First-principles data

[r2SCAN+rVV10] (1 2 0) orthorhombic In4AsP3 surface (Pmn2_1, #31): surface energy = 0.72 J/m²